{"formula": "single Co adatom on Mo(110) with 0.25 ML Si substituted into the top layer", "xc": "RPBE", "remark": "not checked against measurements; functionals disagree on its spin; the added element's arrangement is assumed", "ΔE_hop, easy direction [eV]": 0.669, "surface exchange barrier [eV]": 0.642}
{"formula": "sodium adatom on cobalt (0001)", "xc": "RPBE", "remark": "the same calculation in r2SCAN+rVV10 missed its lab check on barriers", "ΔE_hop, easy direction [eV]": 0.005}
{"formula": "single copper adatom on a bare InAs(110) surface", "xc": "HSE06//r²SCAN+rVV10", "remark": "the same calculation in r2SCAN+rVV10 missed its lab check on barriers; the adatom is metastable, as it's lower once it enters or rearranges the surface", "ΔE_hop, easy direction [eV]": 0.370, "second-lowest directional hopping barrier for surface diffusion [eV]": 0.728}
{"formula": "aluminum adatom on nickel (111)", "xc": "RPBE", "remark": "the same calculation in r2SCAN+rVV10 missed its lab check on barriers", "ΔE_hop, easy direction [eV]": 0.069}
{"formula": "isolated Ir adatom on Ir(111) with in-surface Mn at a concentration of 1/4 ML", "xc": "PBEsol", "remark": "not checked against measurements; the added element's arrangement is assumed", "ΔE_hop, easy direction [eV]": 0.490}
{"formula": "lone aluminum adatom on monolayer MoS2", "xc": "PBEsol", "remark": "the same calculation in r2SCAN+rVV10 missed its lab check on barriers; the program warned about an electronic state", "ΔE_hop, easy direction [eV]": 0.243}
{"formula": "single Cu adatom on Ru(0001) with 0.25 ML Mg substituted into the top layer", "xc": "r²SCAN+rVV10", "remark": "not checked against measurements; the slab's magnetism may be an artefact; the added element's arrangement is assumed", "ΔE_hop, easy direction [eV]": 0.661}
{"formula": "a single Mo adatom on Rh(111)", "xc": "r²SCAN+rVV10", "remark": "this method missed its lab check on barriers; the slab's magnetism may be an artefact", "ΔE_hop, easy direction [eV]": 0.437}